At the DFT (r2SCAN) level, HfV3C (space group Pnma, no. 62) shows a volume of 12.8 Å³/atom.
At the DFT (r2SCAN) level, the (100) surface plane of CaSmGa (space group Pnma, no. 62) shows a surface energy of 0.95 J/m2.